gas-phase reaction WBr4 + NH3 → WBr3(NH2) + HBr | r2SCAN-D4//PBE0-D3(BJ) (remark: not checked against measurements; the barrier from the reactants' complex may be much higher) | one-step activation enthalpy at 298 K relative to the separated reactants 56.4 kJ mol⁻¹
reaction RhCl(PF3)2(g) + 1/2 H2O2(g) → Rh(s) + 2 PF3(g) + 1/2 O2(g) + HCl(g) | optB88-vdW//rev-vdW-DF2 (remark: this method missed its lab check, putting depositions too far uphill) | E_elec(products) − E_elec(reactants) 0.62 eV | free energy of reaction, ΔG_r, at 200 °C and a partial pressure of 1 bar for each gas -0.92 eV | free energy of reaction, ΔG_r, at 300 °C and a partial pressure of 1 bar for each gas -1.20 eV | free energy of reaction, ΔG_r, at 400 °C and a partial pressure of 1 bar for each gas -1.47 eV
the reaction CH3CH(CH3)CH3* → CH3C(CH3)CH3* + H* on Ru(10-11) | harmonic transition-state theory on optB88-vdW//rev-vdW-DF2 (remark: the same calculation in rev-vdW-DF2 missed its lab check on barriers) | log10 of the forward rate constant in s⁻¹ at 200 °C 5.4 | log10 of the forward rate constant in s⁻¹ at 300 °C 6.6 | log10 of the forward rate constant in s⁻¹ at 400 °C 7.4 | log10 of the reverse rate constant in s⁻¹ at 300 °C, per site at unit coverages 6.8 | log10 of the reactive sticking probability at 300 °C -3.2
W(110), with half a layer of O in threefold hollows (2×1), tetrakis(dimethylamido)hafnium adsorbed, 1.13 nm² cell | r2SCAN+rVV10 (remark: the adsorbed molecule has a nearly broken bond) | μ_cell(after adsorption) − μ_cell(before adsorption), positive for the positive end outward 0.96 e Å | Φ(with adsorbate) − Φ(without adsorbate) -1.56 eV | adsorption-energy ZPE correction 0.18 eV | entropy of adsorption in the harmonic approximation at 250 °C and 1 bar -310 J/(mol K)
2H-aluminium nitride, interstitial H atom paired with an interstitial H atom (H_i–H_i), charge -1, spin 1/2, about C3v symmetry, nucleus: Al with 4 N at 1.87 to 1.90 Å and 1 H at 2.00 Å, 2.0 Å from the atom with the most spin, mean of 3 alike | r2SCAN on HSE06 geometries (remark: this charge is never the stable one; the isotropic part lacks core polarization) | isotropic hyperfine parameter a for ²⁷Al -7.77 MHz | axial hyperfine coupling constant b of ²⁷Al with A∥ = a + 2b 0.92 MHz
gas-phase reaction InEt2(hmds) + NH3 → InEt2(NH2) + SiMe3(NHSiMe3), hmds: bis(trimethylsilyl)amido | PBE0-D3(BJ) | magnitude of the imaginary frequency at the transition state 1249 cm-1 | N···H separation in the TS structure for the bond undergoing scission 1.347 angstrom | In···N separation in the TS structure for the bond undergoing scission 2.353 angstrom | forming N-H bond length in the transition state 1.266 angstrom | forming In-N bond length in the transition state 2.200 angstrom
pair of neutral Cu and Rh atoms in vacuum, zero of energy at infinitely separated atoms, lowest electronic state obtained | scalar-relativistic Hartree-Fock (remark: not checked against measurements) | energy relative to the separated atoms at R = 0.3 Å 8270.2 eV | energy relative to the separated atoms at R = 0.35 Å 5556.2 eV | energy relative to the separated atoms at R = 0.4 Å 3846.8 eV | energy relative to the separated atoms at R = 0.45 Å 2758.4 eV | energy relative to the separated atoms at R = 0.5 Å 2024.4 eV | energy relative to the separated atoms at R = 0.6 Å 1053.6 eV
a shorted capacitor of polar (Pca21) Hf0.5Zr0.5O2 (001) between Ta-ended TaN(111) electrodes, 8 cation planes thick, ordered alloy, rock-salt TaN strained to fit the film, abrupt single-domain model, polarization counted from cubic fluorite, polarized from bottom to top, with one O moved from the film's outermost layer into the electrode at the bottom interface, one per 79 Å², neutral cell | RPBE on r2SCAN+rVV10 geometries (remark: not checked against measurements; an electrode reconstructed; the defect is spread over several sites; an unfinished lab check has two electrodes in the wrong order) | O transfer energy from the film into the electrode 0.56 eV